Formula	Symmetry	Theory	r2SCAN electron mean free path at 300 K [nm]
Li2MgSi	Fm-3m	phonons alone in r2SCAN, at 300 K	11.3
Ga3 Ir2 Pd1 Ti3	P-62m	phonons alone in r2SCAN, at 300 K	3.7